Computed values

- 4H-carborundum, v_Si–S_C complex, 4H polytype, charge -1, C1 but nearly Cs symmetry: PBEsol at r2SCAN's lattice interatomic distance d_S–Si from the defect S, averaged over 3 adjacent Si atoms 2.190 Å